First-principles data

At the DFT (r2SCAN) level, 1T-PtSe2 (space group P-3m1) (+2% biaxial strain in the (0001) plane, other dimensions held) shows a density of states within about 0.2 eV of the Fermi energy of 0.208 states/eV per atom.